DFT results

formula & case & theory & remark & integrated IR absorption intensity per cell, polarised along the surface normal [km/mol] \\
\hline
alpha-cristobalite SiO2 (101) surface carrying 4.9 × 10¹⁴ single silanols/cm² & band of the Ta-O stretch of OH bonded to Ta (one mode per cell) at the reacting site after the step Ta-O-H* + HfCl4 → Ta-O-HfCl3* + HCl (earlier: TaCl5 binds at O-H and loses Cl as HCl, then H2O replaces the grafted group's Cl with OH, releasing HCl (four times)), slab model with a cell area of 1.6 nm² & rev-vdW-DF2 & not checked against measurements; the product may have lower forms; less sure, as it couples to atoms that were held & 46 \\